{"formula": "W (110), bare", "case": "Mo(C6H6)2 adsorbed, 1.13 nm² cell, gas at 10 Pa", "xc": "transition-state theory on r2SCAN+rVV10", "remark": "a structure isn't fully relaxed; crowded by its periodic images; the adsorbed molecule has a nearly broken bond", "log₁₀ of the equilibrium fractional surface coverage of the undissociated molecule at 250 °C, reactions excluded": 0.0}
{"formula": "bare Mo(110)", "case": "bis(acetylacetonato)dioxomolybdenum adsorbed on a full inhibitor layer of butanethiol (bound by BuSH → C4H9S* + ½ H2; 5.9 per nm²), less one molecule per cell,, 1.54 nm² cell, gas at 10 Pa", "xc": "transition-state theory on optB88-vdW//r2SCAN+rVV10", "remark": "not checked against measurements; with estimated vibrations", "log₁₀ of the equilibrium fractional surface coverage of the undissociated molecule at 250 °C, reactions excluded": -6.0}
{"formula": "Si(100)-(2×1) with two H per dimer, one on each dimer atom", "case": "bis(cyclopentadienyl)dihydridomolybdenum adsorbed, 1.18 nm² cell, gas at 10 Pa", "xc": "transition-state theory on HSE06-D3(BJ)//r2SCAN+rVV10", "remark": "not checked against measurements", "log₁₀ of the equilibrium fractional surface coverage of the undissociated molecule at 250 °C, reactions excluded": -7.7}
{"formula": "Ru (0001), bare", "case": "tricarbonyl(1,3-cyclohexadiene)ruthenium adsorbed on a full inhibitor layer of trimethoxy(propyl)silane (bound by Si(nPr)(OMe)3 → SiC6H15O3* + ½ H2; 1.9 per nm²), 1.57 nm² cell, gas at 10 Pa", "xc": "transition-state theory on optB88-vdW//r2SCAN+rVV10", "remark": "not checked against measurements; it binds more strongly between the inhibitors; with estimated vibrations", "log₁₀ of the equilibrium fractional surface coverage of the undissociated molecule at 250 °C, reactions excluded": -7.0}